{"compound": "ordered Rb0.5Li0.5CuCl2", "space_group": "#23", "method": "HSE06", "computed least direct gap [eV]": 4.67, "computed band gap with spin-orbit coupling [eV]": 3.72}